crystal  system  functional  remark  result
isolated neutral He–Sc atom pair  lowest-lying state found, classical elastic scattering, repulsive part of the interaction, vs. relative kinetic energy  scalar-relativistic CCSD(T)  not checked against measurements  momentum-transfer cross section at 100 eV 1.28 Å²; momentum-transfer cross section at 300 eV 0.581 Å²; momentum-transfer cross section at 1000 eV 0.211 Å²; momentum-transfer cross section at 3000 eV 0.0647 Å²
isolated neutral Rb–Pt atom pair  lowest state identified, negative values mean the platinum end is negative  scalar-relativistic r2SCAN  -  dipole moment at a separation of 0.35 Å -2.42 D; dipole moment at a separation of 0.4 Å -2.81 D; dipole moment at a separation of 0.45 Å -1.59 D; dipole moment at a separation of 0.5 Å 0.05 D; dipole moment at a separation of 0.6 Å -0.67 D; dipole moment at a separation of 0.7 Å -2.67 D